{"compound": "BaZn2Al", "space_group": "R-3m, rhombohedral", "system": "neutral Al_{Zn}, 32-atom cell, from the pure elements", "method": "N12", "remark": "doubtful: it includes the strain energy of another functional's geometry", "energy of formation [eV]": 0.10}
{"compound": "MoBr4", "space_group": "C2/m, monoclinic", "method": "HSE06", "calculated widest gap in the density of states around E_F [eV]": 1.024, "calculated energy gap between occupied and unoccupied states [eV]": 1.024, "largest local magnetic moment (spin contribution) [μ_B]": 0.898}